- Zr6Bi2As [P31m]: r2SCAN+SOC N(E) within ~0.4 eV of EF 0.763 states/eV per atom
- ordered Ba0.5Sr0.5PtSn3 [Amm2]: MS-PBEl N(E) within ~0.4 eV of EF 0.355 states/eV per atom